First-principles data

[r2SCAN and r2SCAN+rVV10] C3H3KO3 (P2_1/c, #14): total (electronic + ionic) dielectric constant = 4